{"compound": "hydroxylated monoclinic ZrO2(-111) surface bearing 4.5 bridging OH per nm²", "system": "reaction O-H* + Zr(MeCp)2Me(OMe) → O-Zr(MeCp)2Me* + MeOH (first ligand exchange), 1.33 nm² cell", "method": "r²SCAN+rVV10", "zero-point correction to the activation barrier (from the adsorbed state) [eV]": -0.12, "zero-point correction to the transition-state energy (relative to the separated reactants) [eV]": -0.10, "zero-point correction to the reaction energy (from the separated reactants to the separated products) [eV]": -0.04}